orthorhombic AlWO₄ (space group Cmmm) (at 600 K) was studied in r2SCAN+U, where its frequency below which heat is carried (50%) equals 102 cm-1 and its frequency below which heat is carried (90%) equals 347 cm-1. Within r2SCAN, monoclinic Ag₃SnP₇ (space group P2₁/m) (at 300 K) is found to have a frequency below which heat is carried (50%) of 34 cm-1 and a frequency below which heat is carried (90%) of 88 cm-1. monoclinic KGeH (space group P2₁/m) (at 300 K) was studied in r2SCAN+rVV10, where its frequency below which heat is carried (50%) equals 46 cm-1 and its frequency below which heat is carried (90%) equals 105 cm-1. hexagonal Y₃AlVS₇ (space group P6₃) (at 300 K) was studied in r2SCAN, where its frequency below which heat is carried (50%) equals 45 cm-1 and its frequency below which heat is carried (90%) equals 127 cm-1. B8 magnesium telluride (at 300 K) was studied in r2SCAN+rVV10, where its frequency below which heat is carried (50%) equals 59 cm-1 and its frequency below which heat is carried (90%) equals 110 cm-1. C15 NbCr2 (space group Fd-3m) (at 300 K) was studied in r2SCAN, where its frequency below which heat is carried (50%) equals 111 cm-1 and its frequency below which heat is carried (90%) equals 239 cm-1. monoclinic titanium monoxide (at 600 K) was studied in r2SCAN+U, where its frequency below which heat is carried (50%) equals 111 cm-1 and its frequency below which heat is carried (90%) equals 231 cm-1. cubic InSi₂₃ (space group Pm3̄n) (at 300 K) was studied in r2SCAN, where its frequency below which heat is carried (50%) equals 84 cm-1 and its frequency below which heat is carried (90%) equals 228 cm-1.